amorphous InGaZnO4 generated with a cooling rate of 270 K/ps, Ga atom (neighbours O at 1.84, 1.86, 2.01 and 2.13 Å; H at 1.65 Å; nearest metal Zn at 3.00 Å; 1.65 Å from the defect) at an O vacancy holding two H (charge +2; as one H on metal and a hydroxyl; the missing O was bonded to 2 In, 1 Ga and 1 Zn; nearest metals Ga at 1.7 Å, Zn at 2.2 Å, In at 2.3 Å, In at 2.3 Å and In at 3.7 Å) by LAK on r2SCAN geometries (remark: such values missed their lab check; a learned potential made the glass) => ⁷¹Ga C_Q -20.0 MHz, asymmetry η_Q of the quadrupole coupling tensor 0.60